Computed values

Calculations on HfWCN (space group P3m1) with PBEsol yield a lowest zone-center optical phonon frequency (negative if imaginary) of 126.7 cm⁻¹.
Calculations on O-site N (site 3 of 6) in ordered Ga1.5Al0.5O3 (space group Cm, #8) (4.17% N doping) with PBEsol yield a net magnetic moment of the simulation cell (spin only) of 1 μB and a highest spin moment of any atom of 0.441 μB.
Calculations on a sheet of WMo2S6 (space group Cm) (2 layers) with HSE06 (remark: doubtful) yield an ionization energy of 5.82 eV.
With PBE, we obtain for GaAl2As3 (space group I-4m2, #119) (remark: doubtful: it includes the strain energy of another functional's geometry) a ΔHf of -0.43 eV/atom.
With PBE, we obtain for Ta substituting for W in WMoSe3Te (space group P3m1) (1 in 4) (remark: doubtful: the moment doesn't fit the electron count, so bands are partly filled on this k-mesh) a net magnetic moment of the simulation cell (spin only) of 0.622 μB and a highest spin moment of any atom of 0.146 μB.
With RPBE, we obtain for the ordered Ta0.5Nb0.5C(11-20) surface (space group P-6m2, #187) (3.7 Å thin film) a density of states within about 0.2 eV of the Fermi energy of 0.283 states/eV per atom.
With HSEsol, we obtain for the ordered Sn0.5Si0.5O2(100) surface (space group I-4, #82) (7.9 Å thin film) a calculated energy band gap of 4.79 eV.
With PET-OMAD-S (machine-learned potential), we obtain for PbSnSSe (space group R3m, #160) a ΔHf of -0.49 eV/atom.
With PBE+D3, we obtain for the (11-20) surface of InGaNAs (space group R3m) (3.7 Å film) an ionization energy of 5.10 eV.
Calculations on a 2D slab of InAl2P3 (space group P3m1, #156) (2L) with rVV10 yield a cleavage energy Ecl of 0.97 J/m².
Calculations on RuFe2Ni (space group P4/mmm, #123) with PBE yield a lattice parameter a of 2.977 Å, a unit-cell edge length c of 5.563 Å, a density of 9.142 g/cc, an average nearest-neighbor distance of 2.506 Å and a shortest interatomic distance d_min of 2.488 Å.
With PBEsol, we obtain for a 2D slab of GeTe an ionization energy of 4.32 eV.
With PBEsol, we obtain for Al-site Hg (next to 8 Rh) in IrRh4Al5 (space group P4/m, #83) (1 of 15 replaced) a substitutional energy of 2.78 eV.
With r2SCAN, we obtain for ScInAl2O6 (space group R3) an electron effective mass m* of 0.44 m_e.
Calculations on RuRh (space group C2, #5) with PBEsol yield a density of states within about 0.2 eV of the Fermi energy of 0.929 states/eV per atom.
Calculations on the LuTaO4(010) surface (space group Pc, #7) (10.1 Å thin film) with revPBE (remark: doubtful: it includes the strain energy of another functional's geometry) yield a surface energy σ of 0.23 J/m².